Calculated properties

Task: estimate the r²SCAN result for LaIrGa$_6$ (space group P4/mmm).
Answer: bandwidth of hyperbolic dispersion 0.00 eV and average interband contribution to Im(ε) in the 800–2500 nm range 40

Q: What does r²SCAN give for SrPdPtSn$_2$ (space group P4/nmm)?
A: The Fermi-level DOS projected onto Sr 4d orbitals (per eV per Sr atom) is 0.38, the Fermi-level DOS projected onto Pd 4d orbitals (per eV per Pd atom) is 0.22, the Fermi-level DOS projected onto Pt 5d orbitals (per eV per Pt atom) is 0.32, the Fermi-level DOS projected onto Sn 5s orbitals (per eV per Sn atom) is 0.055 and the Fermi-level DOS projected onto Sn 5p orbitals (per eV per Sn atom) is 0.46.

Q: What does r²SCAN give for Y$_2$MgSi$_2$ (space group P4/mbm)?
A: The E$_f$ is -0.79 eV per atom.

Task: estimate the r²SCAN+rVV10 shifted to the HSE06 gap result for Rb$_2$Nd$_2$HfS$_6$ (space group C2/m) (remark: 4f levels left out).
Answer: direct absorption onset at α = 1 μm⁻¹ 3.49 eV, theoretical E$_{onset}$ − E$_g$ 0.52 eV, direct absorption onset at α = 10 μm⁻¹ 3.65 eV, 589 nm absorption coefficient due to k-conserving transitions 0.00 per μm and ideal solar cell efficiency for a 0.5 μm thick absorber with direct absorption only 1.3 %

Q: What does HSE06 give for AgNi(SO4)2 (space group P-1)?
A: The largest absolute integrated magnetization in any Ni atomic sphere is 1.74 μ_B, the largest absolute integrated magnetization in any Ag atomic sphere is 0.42 μ_B and the largest absolute integrated magnetization in any O atomic sphere is 0.11 μ_B.

Task: estimate the r²SCAN+rVV10 result for TiF$_4$ (space group C2/c).
Answer: energy separation between the two highest valence bands 0.00 eV

Task: estimate the r²SCAN result for MnFe$_2$Pt (space group I4/mmm).
Answer: Fermi-level DOS projected onto Mn 3d orbitals (per eV per Mn atom) 0.40, Fermi-level DOS projected onto Fe 3d orbitals (per eV per Fe atom) 0.71 and Fermi-level DOS projected onto Pt 5d orbitals (per eV per Pt atom) 0.26

Q: What does r²SCAN+rVV10 give for CH$_7$CuN$_9$ (space group C2/c)?
A: The E$_f$ is 0.00 eV per atom.

Task: estimate the r²SCAN+rVV10 result for C14H8O3 (space group C2/c).
Answer: m$_e$* 2.70 m₀

Q: What does r²SCAN give for Ag7Al3 (space group Pmm2)?
A: The DOS at the Fermi level is 0.30 per eV per atom.

Task: estimate the r²SCAN+rVV10 result for Rb2Tb2NpS6 (space group C2/m).
Answer: m$_h$* (∥ b) 3.0 m₀ and hole effective mass along [100] 8.2 m₀

Q: What does HSE06 give for C4H4Mo2N2O6 (space group Pbca)?
A: The theoretical band gap is 2.13 eV.

Task: estimate the r²SCAN result for HfNbIr2 (space group P4/mmm).
Answer: G 86.8 GPa, modulus of elasticity 233 GPa, Poisson's ratio ν 0.34, calculated density 16.5 g cm⁻³, bulk modulus −V(∂P/∂V) 245 GPa and universal anisotropy index A^U 0.54

Q: What does r²SCAN give for Y$_6$AlS$_4$ (space group Cmcm)?
A: The NN Y–S separation is 2.71 Å and the NN Y–Al separation is 3.01 Å.

Q: What does r²SCAN give for Y$_3$Mg$_9$Ag$_2$ (space group Immm)?
A: The average net Bader charge per Y atom is 1.28 e, the average net Bader charge per Mg atom is 0.29 e and the average net Bader charge per Ag atom is -2.86 e.

Task: estimate the r²SCAN+rVV10 result for Cs$_4$PaO$_5$ (space group I4).
Answer: abs(m$_{spin}$) on O (SOC) 0.16 μ_B and net spin magnetisation including spin-orbit coupling 1.00 μB per formula unit

Q: What does r²SCAN+rVV10 give for Pb(NH3)2Br2 (space group C2/m)?
A: The elastic constant C$_{11}$ is 18.2 GPa, the elastic constant C$_{12}$ is 11.8 GPa, the elastic constant C$_{13}$ is 11.8 GPa, the elastic constant C$_{22}$ is 25.6 GPa, the elastic constant C$_{23}$ is 10.6 GPa and the elastic constant C$_{33}$ is 14.5 GPa.

Task: estimate the r²SCAN result for NbWSi (space group Pnma).
Answer: V$_{zz}$ at the Si nucleus -1.64 ×10²¹ V/m² and (V$_{xx}$ − V$_{yy}$)/V$_{zz}$ at the Si site 0.99

Q: What does r²SCAN give for Sr$_3$Cu$_2$Si$_4$ (space group C2/m)?
A: The elastic constant C$_{11}$ is 109 GPa, the elastic constant C$_{12}$ is 36.2 GPa, the elastic constant C$_{13}$ is 39.9 GPa, the elastic constant C$_{22}$ is 135 GPa, the elastic constant C$_{23}$ is 40.9 GPa and the elastic constant C$_{33}$ is 120 GPa.

Task: estimate the r²SCAN result for C12H10Cl2NNaO5 (space group P-1).
Answer: r²SCAN energy gap without spin-orbit interaction 1.41 eV

Q: What does HSE06 give for CsMgAuSe$_2$ (space group Cmme)?
A: The theoretical minimum direct energy gap is 2.96 eV, the theoretical E$_g$^SOC is 2.79 eV and the theoretical SOC-corrected minimum direct gap is 2.79 eV.

Task: estimate the r²SCAN+U result for CoAl$_2$O$_4$ (space group Fd-3m).
Answer: bulk modulus B$_0$ 211 GPa

Q: What does r²SCAN shifted to the HSE06 gap give for BiCdNpO$_6$ (space group P-31c)?
A: The ordinary refractive index at 589 nm is 2.60 and the c-axis refractive index at 589 nm is 2.57.

Task: estimate the r²SCAN result for 193Ir Mössbauer spectroscopy of Sc$_4$IrAg$_3$ (space group P4/mmm).
Answer: Ir Mössbauer isomer shift with respect to iridium metal 1.54 mm/s